Computed values

We ran HSE06+BSE on TiCsO6Cl (space group P312, #149) (under biaxial strain of -1.2% in the (0001) plane) and found that its Eb (lowest direct exciton) is 1.139 eV. We ran TM on PdLaAs (space group P63/mmc, #194) and found that its mean atomic volume is 22 A^3/atom. When Be2CdS2Se (space group Cmc21) is calculated with AM05, the orientationally averaged effective hole mass (harmonic average) is 0.428 m_e. We ran PBEsol on LiCo5 (space group P4/mmm, #123) (remark: without LO-TO splitting) and found that its maximum zone-center phonon frequency (no LO-TO splitting) is 408 1/cm. When Ta2NbSi3C6 (space group P3m1) is calculated with r2SCAN-L, the mean atomic volume is 12 A^3/atom. When Be2ZnCdS4 (space group Pc) (on the lattice of Be2ZnCdSe4) is calculated with HSE06 (remark: without LO-TO splitting), the maximum zone-center phonon frequency (no LO-TO splitting) is 474 1/cm. When CdAg2SiS3Te (space group Cm, #8) is calculated with r2SCAN+SOC, the heat of formation is -0.5 eV/atom. We ran PBEsol on Zr2TaSiC4 (space group P3m1) and found that its C33 is 303.3 GPa, its C44 is 28.26 GPa, its Voigt-Reuss-Hill Poisson ratio ν_VRH is 0.365, its longitudinal sound velocity vl (polycrystalline) is 6.050 km s⁻¹, its transverse sound velocity vt of the polycrystalline aggregate is 2.791 km s⁻¹ and its ΘD (elastic) is 388.0 K. We ran SCAN on Mo2Si (space group I4/mcm, #140) and found that its DOS near EF (about ±0.4 eV) is 0.696 states/eV per atom. When GaPd5Zr (space group P4/mmm, #123) is calculated with optB88-vdW, the heat of formation is -0.7 eV/atom. We ran PBEsol on RbLiMgO2 (space group C2/m) (remark: doubtful) and found that its orientationally averaged effective hole mass (harmonic average) is 3.006 m_e. We ran PET-OMat-S (machine-learned potential) on Ba4Mg2AgAuSn4 (space group Imm2) and found that its heat of formation is -0.5 eV/atom. We ran PET-OMat-S (machine-learned potential) on PtTa (space group P4/nmm, #129) and found that its compression modulus is 226 GPa. When AlNi2V (space group Fm-3m, #225) is calculated with LDA (VWN), the DOS near EF (about ±0.2 eV) is 0.973 states/eV per atom and the average vF is 2.279 10⁵ m/s. When Al4NAs2Sb (space group I-4, #82) (fixed Ga4NAs2Sb cell) is calculated with r2SCAN, the lowest ω_opt(Γ) (< 0 if imaginary) is 113.2 1/cm. We ran HSE06 on Ga2S2Se (space group Cc, #9) (under biaxial strain of -1% in the (001) plane) and found that its calculated smallest direct gap is 2.786 eV, its strain energy is 0.893 meV per atom and its mean biaxial stress (tension positive) is -0.627 GPa.